Computed values

Formula & System & Method & Remark & Solution energy (taking up monoclinic ZrO2 and giving off monoclinic HfO2) [eV per Zr] & Magnitude of the change in the vacuum-level step ΔE_vac due to doping [eV] \\
\hline
a free-standing (-111) film of 6 cation layers cut from monoclinic (P21/c) HfO2 & bare, doped with 1 Zr for Hf per 44 Å² cell, dopants in the middle layers & PBEsol on r2SCAN+rVV10 geometries & not checked against measurements & 0.001 & 0.03 \\